Computed values

monoclinic ZrO2, Al_Zr–Cl_O pair, charge -1, spin 1/2, on the O site with 3 Zr at a mean 2.09 Å, about C1 symmetry, nucleus: Al with 5 O at 1.82 to 2.03 Å and 1 Cl at 2.33 Å, part of the defect, 4.64 Å from the atom with the most spin | PBEsol on HSE06 geometries (remark: the isotropic part lacks core polarization) | isotropic ²⁷Al hyperfine coupling a: -0.17 MHz | axial ²⁷Al hyperfine coupling b (A∥ = a + 2b): 0.05 MHz
Nb3Al in Pm-3n, rearranged defect that began as N on Al's site | PBEsol + defect scattering theory (remark: not checked against measurements; the lattice has imaginary phonons in one or more functionals; may not be converged with the cell's size; a host atom left its site as it relaxed; probably only metastable against splitting into two defects) | residual resistivity in the dilute limit: 54.1 μΩ cm per at.%
a-In-Zn-O (cation ratio In:Zn = 1:3), O atom (bonded to 1 In and 3 Zn; 3.43 Å from the defect) at an O vacancy (charge +2; the missing O was bonded to 4 Zn; nearest metals Zn at 1.8 Å, Zn at 1.9 Å, Zn at 2.0 Å, Zn at 2.1 Å and Zn at 3.0 Å) | DFT (r2SCAN) (remark: not checked against measurements; a learned potential made the glass; without the cell's charged background, about 0.2 eV higher per unit of positive charge; with the core hole its sign may differ) | initial-state O 1s binding-energy shift (relative to its element's mean in the defect-free film): -0.21 eV | initial-state O 1s binding-energy shift (relative to the same atom without the defect): 0.12 eV
gaseous B(NHMe)3, name: tris(methylamino)borane | G0W0@ωB97X-D3(BJ)//ωB97X-D3(BJ) | binding energy of occupied level 1 (counted from the highest, with levels of like energy grouped): 8.5 eV | binding energy of occupied level 2 (counted from the highest, with levels of like energy grouped): 10.7 eV | binding energy of occupied level 3 (counted from the highest, with levels of like energy grouped): 12.7 eV | binding energy of occupied level 4 (counted from the highest, with levels of like energy grouped): 13.8 eV | binding energy of occupied level 5 (counted from the highest, with levels of like energy grouped): 14.2 eV | binding energy of occupied level 6 (counted from the highest, with levels of like energy grouped): 14.7 eV
dimer-reconstructed Si(100)-(2×1) surface with each dimer atom capped by one Cl, etch step (*Ge)SiCl3 + *Si-Cl → *Ge-*Si + SiCl4(g), where the two that stay were already bonded before the step (SiCl4 leaving, with a neighbour's Cl; once the site has reacted with 2 Cl2; Ge in place of two of the site's Si neighbours), 1.18 nm² cell | r2SCAN+rVV10 (remark: this method missed its lab check on desorption; a better way to the gas may need less; includes the strain of a crowded layer) | desorption energy of the gaseous product: -0.01 eV
bare Cu2O (111) substrate, Al atom (in CH3AlCl; bonded to C and Cl, and to 2 O of the surface) of reacted AlMe2Cl (split into CH3AlCl (on Cu and O) and CH3O (with O from the slab, with no bond to the surface)), coverage 0.81 per nm² | r2SCAN ΔSCF on r2SCAN+rVV10 geometries (remark: not checked against measurements; another termination may be more stable; the surface is metastable, as it has a lower form; other products may be lower) | core-level Al 2p3/2 binding-energy shift (relative to Al bonded to 2 C and Cl in gaseous AlMe2Cl): -1.06 eV | initial-state part of the Al 2p3/2 shift (relative to Al bonded to 2 C and Cl in gaseous AlMe2Cl): 0.65 eV | final-state (screening) part of the Al 2p3/2 shift (relative to Al bonded to 2 C and Cl in gaseous AlMe2Cl): -1.71 eV
amorphous indium gallium zinc oxide with an atomic ratio of In:Ga:Zn = 3:2:1, In atom (bonded to 5 O and 2 H; to 6 O without the defect; 1.96 Å from the defect) at an O vacancy holding two H (charge 0; as two H on metals; the missing O was bonded to 2 In and 1 Ga; nearest metals Ga at 2.0 Å, In at 2.0 Å, In at 2.2 Å, Ga at 3.2 Å and Ga at 3.4 Å) | LAK on r2SCAN geometries (remark: such values missed their lab check, which had only other elements; a learned potential made the glass) | quadrupole coupling C_Q of ¹¹⁵In: -154 MHz
adsorbed CH3F → adsorbed CH3 + adsorbed F on η2-CuAl(001) with Al/Cu termination, lattice axes labelled so that b < c < a | harmonic transition-state theory on r2SCAN+rVV10//rev-vdW-DF2 (remark: the same calculation in rev-vdW-DF2 missed its lab check on barriers) | log10 of the forward rate constant in s⁻¹ (200 °C): 9.2 | log10 of the forward rate constant in s⁻¹ (300 °C): 9.9 | log10 of the forward rate constant in s⁻¹ (400 °C): 10.4 | log10 of the backward rate constant in s⁻¹ (300 °C, per site at unit coverages): -14.3 | log10 of the reaction probability per collision from the gas (300 °C): -1.4
bulk diffusion of Cl in fcc Ir | DFT (r2SCAN) (remark: this method missed its lab check) | migration barrier of the pair of substitutional Cl and a vacancy on Ir sites: 3.19 eV
alpha-quartz GeO2 in P3121, Ti on Ge's site, charge +1, spin 1/2, about C1 symmetry, nucleus: Ge with 4 O at 1.73 to 1.76 Å, 4.22 Å from the atom with the most spin | PBEsol on HSE06 geometries (remark: a lower, rearranged state exists) | quadrupole coupling eQVzz/h of ⁷³Ge: -15.4 MHz | net spin on the atom (in its Voronoi cell): -0.001 electrons
cubic Y2O3 in Ia-3, no. 206, Ti_i center, in the lowest form on its migration path | hybrid DFT (HSE06) (remark: depends on the cell's size; not checked against measurements) | relaxation volume (charge +4, Fermi level at the valence band top): 22.5 Å³ | relaxation volume (charge +4, Fermi level at the conduction band bottom): 41.1 Å³
S at one outermost-plane N site of the N-terminated ε-TaN(10-11) slab | BEEF-vdW on rescaled rev-vdW-DF2 geometries (remark: the same calculation in rev-vdW-DF2 missed its lab check on pure metals) | substitution energy (S taken from gaseous H2S minus H2, N returned to gaseous NH3 minus 3/2 H2): -1.01 eV | segregation energy (from the like site 4.8 Å deep, negative if this site is favored): -3.72 eV